First-principles data

Q: What does r²SCAN give for SrGeN2 [I-42d, #122]?
A: The magnetic moment is 0.00 μB per atom.